{"compound": "zinc-blende GaP", "space_group": "F-43m", "system": "Cd on Ga's site next to interstitial H, charge -1, spin 1/2, about C3v symmetry", "method": "PBEsol on HSE06 geometries", "remark": "this charge is never the stable one", "summed spin population Σρ(Cd) [electrons]": 0.14, "summed spin population Σρ(Ga) [electrons]": 0.29, "summed spin population Σρ(H) [electrons]": 0.15, "summed spin population Σρ(P) [electrons]": 0.42}